Computed values

* Be4(NO3)6O(s), molecular crystal, space group Pa-3, 8 formula units per primitive cell: rev-vdW-DF2 (remark: this method missed its lab check on differences between like compounds; probably too high, as the crystal has no thermal expansion or disorder) entropy change from crystal to vapour at 298 K and a pressure of 1 bar 241 J/(mol K)
* solid Os(tfac)2(CO)2, molecular crystal, space group P-1, 2 formula units per primitive cell, hypothetical packing copied from the Ru analogue, an ordered model of a disordered crystal: rev-vdW-DF2 (remark: this method missed its lab check on differences between like compounds; probably too high, as the crystal has no thermal expansion or disorder) entropy change from crystal to vapour at 298 K and a pressure of 1 bar 238 J/(mol K)